Calculated properties

Formula & Symmetry & Case & Functional & Result & observed \\
\hline
CuFe4AlS8 & R3m & (01-12) facet & r²SCAN & surface energy 0.4 J/m^2 & - \\
Ni5O8 & Imm2 & - & r²SCAN+U & density 5.34 g/cc; decomposition energy ΔE_d (compound minus competing phases) 114 meV per atom & - \\
AgMgAuSiTe4 & I-4 & - & r²SCAN+rVV10 & computed energy gap 1.0 eV & - \\
InSb3S6 & Cmc2_1 & - & r²SCAN with the gap of HSE06, with independent particles & largest principal value of the long-wavelength refractive index n_∞ 3.26; single-oscillator energy E_0 3.9 eV & - \\
Ca4CrV3O12 & P-1 & - & HSE06, on the structure from r²SCAN+U, of the electrons alone, at long wavelengths & refraction index 2.456; optical birefringence 0.094 & - \\
MgMnB4 & Pbam & - & r²SCAN & formation energy from the elements -0.3 eV/atom & - \\
Cs2InBi & I4_1cd & - & r²SCAN+rVV10 & net spin moment 0.0 μ_B/atom & - \\
Ba3PdO4 & Immm & - & r²SCAN+rVV10 & density 6.71 g/cc; decomposition energy ΔE_d (compound minus competing phases) -10 meV per atom; E_coh per atom 5.23 eV/atom & - \\
NbC & P63/mmc & - & r²SCAN & formation energy from the elements -0.6 eV/atom & NbC (Fm-3m): formation enthalpy -0.715 eV/atom (298 K) \\
ZnGa2O4 & R-3 & - & r²SCAN & largest principal value of the r2SCAN BTE lattice thermal conductivity tensor at 300 K 11.77 W m⁻¹ K⁻¹ & - \\
ThWO5 & P-1 & - & r²SCANh & computed energy gap 4.3 eV & - \\
BeZnSn2As4 & I-4 & (211) facet & r²SCAN & surface energy 0.7 J/m^2 & - \\